Calculated properties

crystal  space group  case  theory  remark  result
Cu(111) with adsorbed BH₂Cl  -  -  r²SCAN+rVV10//rev-vdW-DF2  the same calculation in rev-vdW-DF2 missed its lab check on binding energies  Gibbs adsorption energy within the harmonic approximation at 200 °C and 10 Pa -0.17 eV; Gibbs adsorption energy within the harmonic approximation at 300 °C and 10 Pa 0.08 eV; Gibbs adsorption energy within the harmonic approximation at 400 °C and 10 Pa 0.32 eV
reaction SiClN(CH3)2* → SiN(CH3)2* + Cl* on Si-terminated ZrSi2(021) (axes c < a < b)  -  -  optB88-vdW//rev-vdW-DF2  not checked against measurements  reaction energy E_rxn, non-interacting separate adsorbates -0.73 eV
reaction (MeCp)* → cyclo[C(CH2)CHCHCHCH]* + H* on Ir(111)  -  -  harmonic transition-state theory on rev-vdW-DF2  this method missed its lab check on barriers  200 °C forward rate constant, log10(k/s⁻¹) 9.1; 300 °C forward rate constant, log10(k/s⁻¹) 9.9; 400 °C forward rate constant, log10(k/s⁻¹) 10.4; log10 of the reverse reaction rate per site in s⁻¹ at unit coverages and 300 °C 4.6
Ru(0001) (clean surface)  -  reaction HfCp(NMe2)3 → C11H22HfN3* + H* (by C-H scission; HfCp(NMe2)3 = (cyclopentadienyl)tris(dimethylamido)hafnium) at a full inhibitor layer of diethyl sulfide (bound by Et2S → C2H5S* + C2H5*; 2.5 per nm²), less one molecule per cell,, 1.57 nm² cell, gas at 10 Pa  transition-state theory on r²SCAN+rVV10  not checked against measurements; with estimated vibrations  Arrhenius Ea of the reaction from the adsorbed state at 250 °C 0.62 eV; log10 of the first-order pre-exponential factor for reaction of the adsorbed species in s⁻¹ at 250 °C 13.1; log k (base 10, k in s⁻¹) for the surface reaction from the adsorbed state at 250 °C 7.1; log10 of the reverse rate constant in s⁻¹ at 250 °C 5.6; log10 of the reaction probability at 250 °C 0.0
H-covered AlN(0001)-2×2 with N adatoms  -  neutral Y atom on Al's site, 1.00 nm² cell  r²SCAN+rVV10  charges from the smooth valence density  Bader charge of the Y atom (in the top atomic layer (a covered site)) 1.98 e; Bader charge of the Y atom (in the top atomic layer (a site that bears an adatom)) 2.08 e; Bader charge of the Y atom (in the third atomic layer) 2.01 e; Bader charge of the Y atom (in the fifth atomic layer) 1.96 e
the hcp Ru(0001) / D019 Al3Y(0001) junction  -  listed from the bottom up, matched at 16:3 surface cells, strained by up to 0.4%, each crystal's close-packed rows turned from the last one's by 30°  r2SCAN  this method missed its lab check; an idealized interface  work of adhesion between the lower Ru and the upper Al₃Y 3.72 J/m^2
hafnium zirconate  Pc  Ga_{Hf} center, polar orthorhombic phase, Hf and Zr in alternate (001) planes, charge +1, spin 1, about C1 symmetry, nucleus: Ga with 5 O at 1.90 to 2.04 Å, part of the defect, 2.01 Å from the atom with the most spin  PBEsol on HSE06 geometries  a lower, rearranged state exists  CQ(⁶⁹Ga) -13.6 MHz; Voronoi atomic spin population ρ -0.008 electrons
titanium(III) nitride  Fm-3m  in tension along [211], other stresses relaxed  r2SCAN  this method missed its lab check  ideal tensile strength (ITS, first local maximum in true stress) 41.6 GPa; ideal strength normalized by Young's modulus 0.086
chlorine-passivated (2×1) reconstruction of the silicon (001) surface, outside the reaction site  -  reaction GeH3C4H9(g) → GeH2C4H9* + H* (dissociative adsorption) at the two atoms of one dimer (bare Si and bare Si), 2.36 nm² cell  transition-state theory on r²SCAN+rVV10  this method missed its lab check on barriers  log k (base 10, s⁻¹) referenced to the adsorbed state, T = 400 °C 10.8; log k (base 10, s⁻¹) referenced to the adsorbed state, T = 600 °C 11.3; log k (base 10, s⁻¹) referenced to the adsorbed state, T = 800 °C 11.6; log k (base 10, s⁻¹) referenced to the adsorbed state, T = 1000 °C 11.8
amorphous indium gallium zinc oxide with an atomic ratio of In:Ga:Zn = 2:1:1  -  Zn atom (bonded to 5 O; to 4 O without the defect; 2.67 Å from the defect) at interstitial H (charge -1; as H on metal; nearest metals Zn at 1.7 Å, In at 1.9 Å, In at 2.6 Å, Zn at 2.7 Å and In at 3.0 Å)  HSE06 on r²SCAN geometries  such values missed their lab check; a learned potential made the glass; usually not the lowest form at this charge  C_Q (e²qQ/h) of ⁶⁷Zn -23.6 MHz
the aqueous reaction H2O + SiF(OH)2(NHSiH3) → SiH3(NH2) + SiF(OH)3  -  undissociated molecules at 1 mol/L in pure water, no explicit solvent  DLPNO-CCSD(T)/CBS//B3LYP-D4 plus ωB97M-V/SMD solvation  checked against only a few measurements  free-energy change ΔG from reactants to products at 25 °C -34.9 kJ/mol
amorphous Al₂O₃ with 7.2 OH/nm²  -  reaction [C2H5S]* + Mo(CO)6 → [C2H5S]Mo(CO)5* + CO at a full inhibitor layer of ethanethiol (bound by EtSH + OH* → C2H5S* + H2O; 4.5 per nm²), 1.11 nm² cell, gas at 10 Pa  transition-state theory on HSE06-D3(BJ)//r²SCAN+rVV10  not checked against measurements; one patch of a glass that a learned potential made; the slab has a lower form; with estimated vibrations  Arrhenius Ea of the reaction from the adsorbed state at 250 °C 1.22 eV; log k (base 10, k in s⁻¹) for the surface reaction from the adsorbed state at 250 °C 1.1; log10 of the reverse rate constant in s⁻¹ at 250 °C 7.6; log10 of the reaction probability at 250 °C -11.2